Calculated properties

| Crystal | Symmetry | Method | Result |
|---|---|---|---|
| Sr₆Zn₅Ga | Cmmm | DFT-r2SCAN | average Sr Bader charge 1.24 e; average Zn Bader charge -1.19 e; average Ga Bader charge -1.51 e |
| Zr₃Co | Pnma | DFT-r2SCAN | 400–700 nm absorption cross section per volume of a sphere in water in the small-particle limit 13 μm²/μm³; 700–1350 nm absorption cross section per volume of a sphere in water in the small-particle limit 4.1 μm²/μm³ |